{"formula": "TiCl3 adsorbed on Al-terminated γ-TiAl(110)", "xc": "detailed balance with unit sticking on optB88-vdW//rev-vdW-DF2", "remark": "the same calculation in rev-vdW-DF2 missed its lab check on binding energies", "common logarithm of the desorption rate coefficient k_des in s⁻¹ at 200 °C": -10.9, "common logarithm of the desorption rate coefficient k_des in s⁻¹ at 300 °C": -5.9, "common logarithm of the desorption rate coefficient k_des in s⁻¹ at 400 °C": -2.5}
{"formula": "CH2CO adsorbed on Si-terminated MnP-type RhSi(011) (axes b < a < c)", "xc": "detailed balance with unit sticking on rev-vdW-DF2", "remark": "this method missed its lab check on binding energies", "common logarithm of the desorption rate coefficient k_des in s⁻¹ at 200 °C": 1.0, "common logarithm of the desorption rate coefficient k_des in s⁻¹ at 300 °C": 4.0, "common logarithm of the desorption rate coefficient k_des in s⁻¹ at 400 °C": 6.1}
{"formula": "C2H2 on Al-terminated θ-CuAl2(001)", "xc": "detailed balance with unit sticking on RPBE//rev-vdW-DF2", "remark": "the same calculation in rev-vdW-DF2 missed its lab check on binding energies", "common logarithm of the desorption rate coefficient k_des in s⁻¹ at 200 °C": -1.2, "common logarithm of the desorption rate coefficient k_des in s⁻¹ at 300 °C": 1.9, "common logarithm of the desorption rate coefficient k_des in s⁻¹ at 400 °C": 4.1}
{"formula": "Mo/N-terminated β-Mo2N(001) with adsorbed C2H2", "xc": "detailed balance with unit sticking on optB88-vdW//rev-vdW-DF2", "remark": "the same calculation in rev-vdW-DF2 missed its lab check on binding energies", "common logarithm of the desorption rate coefficient k_des in s⁻¹ at 200 °C": -11.6, "common logarithm of the desorption rate coefficient k_des in s⁻¹ at 300 °C": -6.7, "common logarithm of the desorption rate coefficient k_des in s⁻¹ at 400 °C": -3.3}
{"formula": "NbI3 adsorbate on NbSi2(10-12), Si-terminated", "xc": "detailed balance with unit sticking on optB88-vdW//rev-vdW-DF2", "remark": "the same calculation in rev-vdW-DF2 missed its lab check on binding energies; the surface itself rearranges", "common logarithm of the desorption rate coefficient k_des in s⁻¹ at 200 °C": -32.7, "common logarithm of the desorption rate coefficient k_des in s⁻¹ at 300 °C": -23.7, "common logarithm of the desorption rate coefficient k_des in s⁻¹ at 400 °C": -17.4}
{"formula": "Ru(10-11) with adsorbed CH2CHCHCH2", "xc": "detailed balance with unit sticking on optB88-vdW//rev-vdW-DF2", "remark": "the same calculation in rev-vdW-DF2 missed its lab check on binding energies", "common logarithm of the desorption rate coefficient k_des in s⁻¹ at 200 °C": -8.9, "common logarithm of the desorption rate coefficient k_des in s⁻¹ at 300 °C": -4.1, "common logarithm of the desorption rate coefficient k_des in s⁻¹ at 400 °C": -0.8}
{"formula": "SiH3I adsorbed on Si-terminated Mo3Si(110)", "xc": "detailed balance with unit sticking on optB88-vdW//rev-vdW-DF2", "remark": "the same calculation in rev-vdW-DF2 missed its lab check on binding energies; some starts fell apart, so it may be short-lived", "common logarithm of the desorption rate coefficient k_des in s⁻¹ at 200 °C": 0.6, "common logarithm of the desorption rate coefficient k_des in s⁻¹ at 300 °C": 3.4, "common logarithm of the desorption rate coefficient k_des in s⁻¹ at 400 °C": 5.4}
{"formula": "SiHI3 adsorbed on Si/Ti-terminated C54-TiSi2(131) (axes a < b < c)", "xc": "detailed balance with unit sticking on optB88-vdW//rev-vdW-DF2", "remark": "the same calculation in rev-vdW-DF2 missed its lab check on binding energies; an adsorbate has partly split; some starts fell apart, so it may be short-lived", "common logarithm of the desorption rate coefficient k_des in s⁻¹ at 200 °C": -10.3, "common logarithm of the desorption rate coefficient k_des in s⁻¹ at 300 °C": -5.6, "common logarithm of the desorption rate coefficient k_des in s⁻¹ at 400 °C": -2.4}
{"formula": "Mo(321) with adsorbed BH2Cl", "xc": "detailed balance with unit sticking on RPBE//rev-vdW-DF2", "remark": "the same calculation in rev-vdW-DF2 missed its lab check on binding energies; some starts fell apart, so it may be short-lived", "common logarithm of the desorption rate coefficient k_des in s⁻¹ at 200 °C": -3.7, "common logarithm of the desorption rate coefficient k_des in s⁻¹ at 300 °C": -0.1, "common logarithm of the desorption rate coefficient k_des in s⁻¹ at 400 °C": 2.4}
{"formula": "CH3CCH adsorbate on TaSi2(10-12), Si-terminated", "xc": "detailed balance with unit sticking on optB88-vdW//rev-vdW-DF2", "remark": "the same calculation in rev-vdW-DF2 missed its lab check on binding energies", "common logarithm of the desorption rate coefficient k_des in s⁻¹ at 200 °C": -7.6, "common logarithm of the desorption rate coefficient k_des in s⁻¹ at 300 °C": -3.2, "common logarithm of the desorption rate coefficient k_des in s⁻¹ at 400 °C": -0.1}
{"formula": "H2 adsorbate on Al3Ta(110), Al-terminated", "xc": "detailed balance with unit sticking on r2SCAN+rVV10//rev-vdW-DF2", "remark": "the same calculation in rev-vdW-DF2 missed its lab check on binding energies", "common logarithm of the desorption rate coefficient k_des in s⁻¹ at 200 °C": 11.6, "common logarithm of the desorption rate coefficient k_des in s⁻¹ at 300 °C": 11.6, "common logarithm of the desorption rate coefficient k_des in s⁻¹ at 400 °C": 11.5}
{"formula": "CH3CCC(CH3)O(ads) on CoSi2(110) with Co/Si termination", "xc": "detailed balance with unit sticking on rev-vdW-DF2", "remark": "this method missed its lab check on binding energies", "common logarithm of the desorption rate coefficient k_des in s⁻¹ at 200 °C": -12.3, "common logarithm of the desorption rate coefficient k_des in s⁻¹ at 300 °C": -6.6, "common logarithm of the desorption rate coefficient k_des in s⁻¹ at 400 °C": -2.7}
{"formula": "Al(CH3)2Cp adsorbed on Al/Ni-terminated NiAl(110)", "xc": "detailed balance with unit sticking on optB88-vdW//rev-vdW-DF2", "remark": "the same calculation in rev-vdW-DF2 missed its lab check on binding energies", "common logarithm of the desorption rate coefficient k_des in s⁻¹ at 200 °C": 7.6, "common logarithm of the desorption rate coefficient k_des in s⁻¹ at 300 °C": 9.6, "common logarithm of the desorption rate coefficient k_des in s⁻¹ at 400 °C": 11.0}
{"formula": "Al(CH3)ClI adsorbed on Al-terminated Al3Ti(110)", "xc": "detailed balance with unit sticking on r2SCAN+rVV10//rev-vdW-DF2", "remark": "the same calculation in rev-vdW-DF2 missed its lab check on binding energies; some starts fell apart, so it may be short-lived", "common logarithm of the desorption rate coefficient k_des in s⁻¹ at 200 °C": -3.0, "common logarithm of the desorption rate coefficient k_des in s⁻¹ at 300 °C": 0.5, "common logarithm of the desorption rate coefficient k_des in s⁻¹ at 400 °C": 3.0}
{"formula": "NiF2(ads) on NiSi(111) with Ni/Si termination", "xc": "detailed balance with unit sticking on r2SCAN+rVV10//rev-vdW-DF2", "remark": "the same calculation in rev-vdW-DF2 missed its lab check on binding energies; some starts fell apart, so it may be short-lived", "common logarithm of the desorption rate coefficient k_des in s⁻¹ at 200 °C": -28.7, "common logarithm of the desorption rate coefficient k_des in s⁻¹ at 300 °C": -20.8, "common logarithm of the desorption rate coefficient k_des in s⁻¹ at 400 °C": -15.2}
{"formula": "Hacac adsorbed on Al/Co-terminated CoAl(110)", "case": "Hacac: acetylacetone (enol)", "xc": "detailed balance with unit sticking on rev-vdW-DF2", "remark": "this method missed its lab check on binding energies", "common logarithm of the desorption rate coefficient k_des in s⁻¹ at 200 °C": 3.8, "common logarithm of the desorption rate coefficient k_des in s⁻¹ at 300 °C": 6.6, "common logarithm of the desorption rate coefficient k_des in s⁻¹ at 400 °C": 8.5}
{"formula": "SiI2 on the Ru/Si-terminated CsCl-type RuSi(110) surface", "xc": "detailed balance with unit sticking on optB88-vdW//rev-vdW-DF2", "remark": "the same calculation in rev-vdW-DF2 missed its lab check on binding energies; some starts fell apart, so it may be short-lived", "common logarithm of the desorption rate coefficient k_des in s⁻¹ at 200 °C": -10.3, "common logarithm of the desorption rate coefficient k_des in s⁻¹ at 300 °C": -5.6, "common logarithm of the desorption rate coefficient k_des in s⁻¹ at 400 °C": -2.3}
{"formula": "SiH3CH3 adsorbed on Si-terminated tetragonal WSi2(112)", "xc": "detailed balance with unit sticking on r2SCAN+rVV10//rev-vdW-DF2", "remark": "the same calculation in rev-vdW-DF2 missed its lab check on binding energies", "common logarithm of the desorption rate coefficient k_des in s⁻¹ at 200 °C": 11.7, "common logarithm of the desorption rate coefficient k_des in s⁻¹ at 300 °C": 12.1, "common logarithm of the desorption rate coefficient k_des in s⁻¹ at 400 °C": 12.4}
{"formula": "HF adsorbed on Si-terminated NiSi2(111)", "xc": "detailed balance with unit sticking on r2SCAN+rVV10//rev-vdW-DF2", "remark": "the same calculation in rev-vdW-DF2 missed its lab check on binding energies", "common logarithm of the desorption rate coefficient k_des in s⁻¹ at 200 °C": 11.8, "common logarithm of the desorption rate coefficient k_des in s⁻¹ at 300 °C": 12.1, "common logarithm of the desorption rate coefficient k_des in s⁻¹ at 400 °C": 12.2}
{"formula": "MoI3 adsorbed on Si-terminated hexagonal MoSi2(10-11)", "xc": "detailed balance with unit sticking on rev-vdW-DF2", "remark": "this method missed its lab check on binding energies; the surface itself rearranges; some starts fell apart, so it may be short-lived", "common logarithm of the desorption rate coefficient k_des in s⁻¹ at 200 °C": -27.7, "common logarithm of the desorption rate coefficient k_des in s⁻¹ at 300 °C": -19.6, "common logarithm of the desorption rate coefficient k_des in s⁻¹ at 400 °C": -14.0}
{"formula": "Zn(C2H5)(acac)* on Cu(111)", "case": "acac: acetylacetonate", "xc": "detailed balance with unit sticking on optB88-vdW//rev-vdW-DF2", "remark": "the same calculation in rev-vdW-DF2 missed its lab check on binding energies", "common logarithm of the desorption rate coefficient k_des in s⁻¹ at 200 °C": 3.8, "common logarithm of the desorption rate coefficient k_des in s⁻¹ at 300 °C": 6.2, "common logarithm of the desorption rate coefficient k_des in s⁻¹ at 400 °C": 7.9}
{"formula": "H2(ads) on IrSi(011) (b < a < c setting) with outermost Si layer", "xc": "detailed balance with unit sticking on optB88-vdW//rev-vdW-DF2", "remark": "the same calculation in rev-vdW-DF2 missed its lab check on binding energies", "common logarithm of the desorption rate coefficient k_des in s⁻¹ at 200 °C": 11.7, "common logarithm of the desorption rate coefficient k_des in s⁻¹ at 300 °C": 11.6, "common logarithm of the desorption rate coefficient k_des in s⁻¹ at 400 °C": 11.6}
{"formula": "Si(CH3)3(OC(CF3)(CHC(CF3)(O)))* on Ir(111)", "xc": "detailed balance with unit sticking on r2SCAN+rVV10//rev-vdW-DF2", "remark": "the same calculation in rev-vdW-DF2 missed its lab check on binding energies", "common logarithm of the desorption rate coefficient k_des in s⁻¹ at 200 °C": -8.9, "common logarithm of the desorption rate coefficient k_des in s⁻¹ at 300 °C": -3.7, "common logarithm of the desorption rate coefficient k_des in s⁻¹ at 400 °C": -0.1}
{"formula": "W(110) with adsorbed BHF2", "xc": "detailed balance with unit sticking on optB88-vdW//rev-vdW-DF2", "remark": "the same calculation in rev-vdW-DF2 missed its lab check on binding energies", "common logarithm of the desorption rate coefficient k_des in s⁻¹ at 200 °C": 4.9, "common logarithm of the desorption rate coefficient k_des in s⁻¹ at 300 °C": 7.0, "common logarithm of the desorption rate coefficient k_des in s⁻¹ at 400 °C": 8.4}